Simulation summary

Crystal, Symmetry, System, Theory, Remark, Result
Hf4TaS6Te4, P-3m1, "I substituting for Te (site 2 of 2), 1 in 16", MACE-MPA-0 (machine-learned potential), doubtful: it includes the strain energy of another functional's geometry, substitution energy -0.27 eV
Sn, -, "slab cut parallel to the (111) plane, thickness of about 8 Å, with substitution of the outermost Sn by Ge", DFT-r2SCAN, doubtful, work function 4.44 eV